{"formula": "amorphous In-Ga-Zn oxide (In:Ga:Zn = 3:1:1)", "case": "Ga atom (neighbours O at 1.86, 1.87, 1.94 and 1.96 Å; H at 1.67 Å; nearest metal Ga at 3.07 Å; 1.67 Å from the defect) at interstitial H (charge -1; as H on metal; nearest metals Ga at 1.7 Å, In at 1.8 Å, Zn at 2.7 Å, In at 3.2 Å and In at 3.3 Å)", "xc": "HSE06 ΔSCF on r2SCAN geometries", "remark": "not checked against measurements; a learned potential made the glass; usually not the lowest form at this charge; without the cell's charged background, about 0.2 eV higher per unit of positive charge", "Ga 2p BE shift vs. mean Ga BE of the defect-free film [eV]": -0.36}
{"formula": "methyl-terminated amorphous SiO₂ with residual OH (2.8 Si-CH₃ and 1.4 OH per nm²), a model of SiOCH", "case": "reaction O-H* + AlHMe2 → O-AlMe2* + H2 (AlHMe2 = hydridodimethylaluminium), 1.45 nm² surface unit cell", "xc": "rev-vdW-DF2//r2SCAN+rVV10", "remark": "r2SCAN+rVV10 missed its lab check on barriers; one patch of a glass that a learned potential made; the slab may have a lower form", "barrier height measured from the adsorbed state [eV]": 0.37, "transition-state energy relative to the separated reactants [eV]": -0.64}
{"formula": "HfCl₄ adsorbed on a clean amorphous HfO₂ surface", "case": "intact molecule, surface coverage 0.84 nm^-2", "xc": "r2SCAN+rVV10", "remark": "partly dissociated, with a bond stretched by over 18%; one small patch, and a learned potential made the glass; at best metastable, as a reacted form is lower in r2SCAN+rVV10", "length of the shortest adsorbate-to-surface Cl-Hf bond [angstrom]": 2.44, "length of the shortest adsorbate-to-surface Hf-O bond [angstrom]": 2.04, "largest change in Hf–Cl bond distance upon adsorption [angstrom]": 0.507}
{"formula": "isolated neutral Lu–Os atom pair", "case": "lowest-energy state found, separate α and β spatial orbitals", "xc": "scalar-relativistic r2SCAN", "remark": "spin-contaminated, so the true ground state's may differ", "net number of unpaired electrons at 0.45 Å": 1, "net number of unpaired electrons at 0.5 Å": 1}
{"formula": "Al₃Nb (niobium trialuminide)", "sg": "I4/mmm, no. 139", "case": "aluminum self-interstitial (Alᵢ), D0_22 structure", "xc": "r2SCAN + transition-state theory with r2SCAN vibrations", "remark": "this method missed its lab check on diffusion in compounds", "log10 D_defect (cm²/s) at 300 °C, in-plane (⊥ c)": -12.4}
{"formula": "p(2×2) asymmetric-dimer reconstruction of clean Si(100)", "case": "Ta atom (bonded to 5 F, and to Si of the surface) of intact adsorbed TaF5, adsorbed at an areal density of 0.85/nm²", "xc": "PBEsol ΔSCF on r2SCAN+rVV10 geometries", "remark": "its lab check passed, but had no case like this; partly dissociated, with a bond stretched by over 18%; its calibration, in a metal, may not carry over; less sure, as electrons probably drifted into a level that the hole pulls down; less sure for a transition metal in a compound", "binding energy Eb of the tantalum 4f7/2 level with respect to the vacuum level of the surface without adsorbates (calibrated to one measured line) [eV]": 31.65}
{"formula": "elementary step BH₃* + F* → BH₂* + HF* on Mo(110)", "xc": "RPBE//rev-vdW-DF2", "remark": "not checked against measurements", "reaction energy for separately adsorbed reactants and products [eV]": 1.27}
{"formula": "a-InGaZnO₄ at a low density of 4.75 g/cm³", "case": "In atom (with a share of the trapped electrons; neighbours O at 2.03, 2.11 and 2.18 Å; nearest metal In at 2.72 Å; 3.72 Å from the defect) at interstitial H (charge -1; as a hydroxyl; nearest metals Zn at 2.6 Å, Zn at 2.6 Å, In at 2.7 Å, Ga at 2.8 Å and Ga at 3.1 Å)", "xc": "HSE06 ΔSCF on r2SCAN geometries", "remark": "not checked against measurements; a learned potential made the glass; metals trap two of the electrons, and in HSE06 such forms are almost never as stable as charge +1; without the cell's charged background, about 0.2 eV higher per unit of positive charge", "In 3d BE shift vs. mean In BE of the defect-free film [eV]": -0.25}
{"formula": "sphalerite-type GaN with Zn and Zr occupying 16.7% and 16.7% of the cation sublattice, respectively", "case": "stress-free, Ga₃₂Zn₈Zr₈N₄₈ SQS supercell, one configuration", "xc": "HSE06 on r2SCAN+rVV10 geometries", "remark": "this method missed its lab check", "theoretical band gap Eg (counting any defect levels) [eV]": 2.85}
{"formula": "a-InGaZnO (In:Ga:Zn = 1:1:2)", "case": "Zn atom (bonded to 4 O; 3.52 Å from the defect) at an O vacancy holding one H (charge +1; as H on metal; the missing O was bonded to 2 Ga and 1 Zn; nearest metals Ga at 1.8 Å, Ga at 2.1 Å, Ga at 3.2 Å, Zn at 3.4 Å and Zn at 3.4 Å)", "xc": "HSE06 on r2SCAN geometries", "remark": "such values missed their lab check; a learned potential made the glass; includes a lasting rearrangement of the glass", "⁶⁷Zn quadrupole coupling constant (C_Q) [MHz]": -19.1}
{"formula": "LuPd₂Si", "sg": "Pnma, no. 62", "case": "r2SCAN-relaxed structure, c < b < a", "xc": "HSE06 + Boltzmann transport with a constant mean free path", "remark": "not checked against measurements", "transverse Lorentz-force magnetoresistance Δρ/ρ (mean over three axes, B × MFP = 100 T nm) [%]": 2.5, "transverse Lorentz-force magnetoresistance Δρ/ρ (mean over three axes, B × MFP = 1000 T nm) [%]": 68, "longitudinal Lorentz-force magnetoresistance Δρ/ρ0 (three-axis mean, B × mean free path = 100 T nm) [%]": 1.3, "longitudinal Lorentz-force magnetoresistance Δρ/ρ0 (three-axis mean, B × mean free path = 1000 T nm) [%]": 22}
{"formula": "gaseous SnF2Br", "case": "name: bromodifluorotin", "xc": "ωB97X-D3(BJ)", "energy of zero-point vibrations [eV]": 0.120}
{"formula": "reaction Al(CH3CH(CH3)O)(N(CH3)2)* → Al(N(CH3)2)* + CH3CH(CH3)O* on Al-terminated Al3Ti(110)", "xc": "harmonic transition-state theory on optB88-vdW//rev-vdW-DF2", "remark": "the same calculation in rev-vdW-DF2 missed its lab check on barriers", "log10(kf/s⁻¹) at 200 °C": 2.3, "log10(kf/s⁻¹) at 300 °C": 4.1, "log10(kf/s⁻¹) at 400 °C": 5.4, "base-10 logarithm of the per-site reverse rate constant in s⁻¹ at 300 °C and unit coverages": 10.0}
{"formula": "polar Pca2₁ phase of HfO₂ with 12.5 cat.% In and 12.5 cat.% Ta", "case": "no applied stress, random alloy modelled by one Hf₂₄In₄Ta₄O₆₄ SQS, single-domain, axis convention: 1 the longest axis, 3 parallel to P on the fluorite-referenced branch", "xc": "r2SCAN+rVV10", "clamped-ion piezoelectric constant e33 [C/m²]": 0.61, "e33^int [C/m²]": -2.14, "C33 at fixed internal atomic coordinates [GPa]": 449}
{"formula": "bare Ru(0001) slab", "case": "reaction [CH3S]* + Ru(tmm)(CO)3 → [CH3S]Ru(tmm)(CO)2* + CO (Ru(tmm)(CO)3 = tricarbonyl(trimethylenemethane)ruthenium) at a full inhibitor layer of methanethiol (bound by MeSH → CH3S* + ½ H2; 6.3 per nm²), less one molecule per cell,, 1.57 nm² surface unit cell", "xc": "r2SCAN+rVV10", "remark": "not checked against measurements; a spectator ligand has slipped on or left its metal; from a constrained structure, not a true saddle", "transition-state energy relative to the separated reactants [eV]": -0.33, "barrier height measured from the adsorbed state [eV]": 0.29}
{"formula": "gas-phase reaction AsMe3 → AsMe2 + Me", "xc": "r2SCAN-D4//PBE0-D3(BJ)", "BDE at 298 K [kJ/mol]": 250.1}
{"formula": "electron-impact cracking of YFCl₂ gas to YFCl⁺ + Cl + 2e⁻", "xc": "r2SCAN-D4//ωB97X-D3(BJ)", "remark": "not checked against measurements", "reaction threshold energy from thermochemistry at 0 K [eV]": 11.77}
{"formula": "a-Al₂O₃ (7.2 OH/nm²)", "case": "reaction O-H* + AlMe2(OiPr) → O-AlMe(OiPr)* + CH4 (AlMe2(OiPr) = isopropoxodimethylaluminium) at a full inhibitor layer of bis(dimethylamino)dimethylsilane (bound by SiMe2(NMe2)2 + H* → SiC4H12N* + C2H7N; 1.8 per nm²), 1.11 nm² surface unit cell", "xc": "r2SCAN+rVV10", "remark": "one patch of a glass that a learned potential made; the slab has a lower form", "r‡(H–C) for the reacting atoms [angstrom]": 1.57, "r‡(Al–O) for the reacting atoms [angstrom]": 1.86, "r‡(O–H) for the reacting atoms [angstrom]": 1.09, "r‡(Al–C) for the reacting atoms [angstrom]": 2.24}
{"formula": "Ti₃AlC(001)/a-HfO₂/Ti₃AlC(001) stack", "case": "Ti atom (bonded to 1 O at 1.99 Å, 1 C at 2.08 Å, 3 Al at 2.97 to 3.18 Å and 2 Hf at 2.99 to 3.16 Å; in the electrode's outer plane) in a stack", "xc": "r2SCAN ΔSCF", "remark": "atoms' shifts narrowly missed their lab check; one small model of the interface; the stack's own moments are left out", "Ti 2p3/2 core-level binding energy referenced to EF and calibrated against one experimental peak [eV]": 454.42, "Ti 2p BE shift vs. the electrode-interior average [eV]": 0.19}
{"formula": "the gas-phase protolysis NbCl5 + (CH3)2NNH2 → Nb(CH3N(CH3)NH)Cl4 + HCl", "xc": "r2SCAN-D4//ωB97X-D3(BJ)", "remark": "the same calculation in ωB97M-V missed its lab check on transition metals' reaction enthalpies", "reaction enthalpy ΔHr (298 K) [kJ/mol]": -26.4}
{"formula": "dissociation step *CHCHCHCHCH → *CHCHCH + *C₂H₂ on the (110) facet of RhAl terminated by both Al and Rh", "xc": "harmonic transition-state theory on RPBE//rev-vdW-DF2", "log10(kf/s⁻¹) at 200 °C": 4.0, "log10(kf/s⁻¹) at 300 °C": 5.7, "log10(kf/s⁻¹) at 400 °C": 6.9, "base-10 logarithm of the per-site reverse rate constant in s⁻¹ at 300 °C and unit coverages": 4.5}
{"formula": "amorphous In-Ga-Zn oxide (In:Ga:Zn = 2:2:1)", "case": "O atom (bonded to 2 Ga and 2 Zn; 3.89 Å from the defect) at interstitial H (charge +1; as a hydroxyl; nearest metals Ga at 2.3 Å, Ga at 2.5 Å, Zn at 2.6 Å, In at 2.7 Å and Zn at 3.2 Å)", "xc": "r²SCAN", "remark": "such values missed their lab check; a learned potential made the glass", "C_Q(¹⁷O) [MHz]": -3.17, "quadrupole asymmetry parameter η": 0.67}
{"formula": "wurtzite GaN", "sg": "P63mc", "case": "Sc on Ga's site, in its lowest form at each charge", "xc": "HSE06", "remark": "not checked against measurements", "Ω_rel at q = 0 [Å³]": 5.6, "rate of change of formation energy with (001) in-plane biaxial tensile strain at charge 0 [meV/%]": -134, "strain derivative of the defect formation energy under uniaxial tension along [100], charge state 0 [meV/%]": -45}
{"formula": "isolated neutral Ag–Sn atom pair", "case": "zero of energy at infinitely separated atoms, lowest electronic state obtained", "xc": "scalar-relativistic PBE0", "remark": "not checked against measurements", "interatomic potential at 0.8 Å [eV]": 654.6, "interatomic potential at 0.9 Å [eV]": 411.7, "interatomic potential at 1 Å [eV]": 266.3, "interatomic potential at 1.1 Å [eV]": 174.6, "interatomic potential at 1.2 Å [eV]": 113.1, "interatomic potential at 1.3 Å [eV]": 72.28}
{"formula": "gaseous SbH2(NEtMe)⁺", "case": "doublet, cation of: (ethylmethylamido)dihydridoantimony", "xc": "ωB97X-D3(BJ)", "remark": "the ion is at best metastable", "stockholder (Hirshfeld) charge on Sb [e]": 0.49, "net Hirshfeld charge on each monatomic H ligand of the central Sb [e]": -0.02, "NMeEt ligand charge (Hirshfeld) [e]": 0.53, "Hirshfeld atomic spin population of antimony": 0.06, "Hirshfeld spin population on each terminal H atom bonded to the central Sb": 0.01, "ethylmethylamido Hirshfeld spin population": 0.91}
{"formula": "beta-silicon nitride", "case": "titanium-for-silicon substitution (Ti_{Si}), spin-polarized, total moment 1 μB at charge state -1 and 2 μB at charge state -2", "xc": "HSE06", "(-1/-2) charge transition level above the VBM [eV]": 5.38, "(-1/-2) charge transition level below the CBM [eV]": 0.39}
{"formula": "gas-phase EI fragmentation pathway W(C₂H₄)(CO)₄ + e⁻ → [W(C₂H₄)(CO)₃]⁺ + CO + 2e⁻", "xc": "PBE0-D3(BJ)//ωB97X-D3(BJ)", "remark": "not checked against measurements", "reaction threshold energy from thermochemistry at 0 K [eV]": 9.75}
{"formula": "Ir", "sg": "Fm-3m", "case": "randomly placed Si atoms on Ir sites, 2.9 per 100 lattice sites, atoms at rest, averaged over directions", "xc": "LDA + Kubo-Greenwood on PBEsol geometries", "remark": "not checked against measurements", "residual resistivity ρ0 [micro-ohm cm]": 12.2, "specific residual resistivity of the defects ρ0/c [μΩ cm per % of sites]": 4.2}
{"formula": "gas-phase DEA reaction LuOCl + e⁻ → LuO + Cl⁻", "xc": "CCSD(T)//ωB97X-D3(BJ)", "remark": "not checked against measurements", "reaction threshold energy from thermochemistry at 0 K [eV]": 0.88}
{"formula": "polar α-In₂Se₃-type monolayer In₂S₃ covered with a monolayer of ZrSe₂", "case": "1×1 on 1×1 cells, the polar layer strained to fit", "xc": "r2SCAN+rVV10", "remark": "not checked against measurements", "biaxial strain of the α-In2Se3-type In2S3 layer [%]": -1.97, "equibiaxial strain in the ZrSe₂ layer [%]": 0.00}
{"formula": "Ga-P bond breaking by H2O in the water-solvated Ga(OH)₂(H₂O)-PH₂ cluster model of GaP", "case": "hydrolysis pathway, in pure water, 3 extra water molecules treated explicitly", "xc": "ωB97M-V/SMD//B3LYP-D4", "remark": "this method missed its lab check; includes the metal's uptake of water; the metal may hold too few waters", "electronic energy of the reactant complex relative to the isolated reactants [kJ/mol]": -62.6, "electronic energy of the first transition state relative to the separated reactants (H transfer) [kJ/mol]": 20.5, "electronic energy of the intermediate relative to the separated reactants (with the bond whole and no new group other than water on the metal) [kJ/mol]": -39.8, "second-step (Ga–P bond scission) transition-state electronic energy relative to the reactants at infinite separation [kJ/mol]": -40.0, "E_elec(PC) rel. to isolated reactants [kJ/mol]": -49.2}
{"formula": "initially clean Al(110) after adsorption of 2.2 Br atoms per nm²", "case": "reaction 1/2 Br2(g) → Br(surface), surface unit cell of 0.90 nm²", "xc": "RPBE//r2SCAN+rVV10", "remark": "r2SCAN+rVV10 missed its lab check", "coverage-averaged reaction energy, 0 → this coverage [eV]": -1.77, "incremental reaction energy, averaged from 1.1 per nm² up to this coverage [eV]": -1.74}